Computed values

formula & space group & case & method & result \\
\hline
ω-Ti & - & +1.2% [11$\bar{2}$0]/[1$\bar{1}$00] shear strain & r2SCAN & density of states within about 0.2 eV of the Fermi level 0.843 states/eV per atom; mean Fermi velocity 2.160 10⁵ m/s; energy relative to the unstrained cell 0.504 meV/atom; shear stress 0.781 GPa \\
Co3Cd2 & P4/mmm & - & PBEsol & net moment 0.8 μB/atom \\